{"formula": "francium chromium sulfide (FrCrS2)", "sg": "R-3m", "case": "parallel spin alignment", "xc": "r2SCANh", "calculated bandgap energy [eV]": 2.12}
{"formula": "LaHBrI", "sg": "P-3m1", "case": "in the YHBrI lattice", "xc": "rev-vdW-DF2", "calculated bandgap energy [eV]": 2.68}
{"formula": "Tl2AsBi", "sg": "I-42d", "case": "+1.2% biaxial strain in the (110) plane", "xc": "DFT (PBEsol)", "calculated bandgap energy [eV]": 0.00}
{"formula": "potassium silver titanium sulfide (K2Ag2TiS4)", "sg": "C222", "case": "ordering with C222 symmetry, 100% of pairs unlike", "xc": "OFR2", "calculated bandgap energy [eV]": 1.70}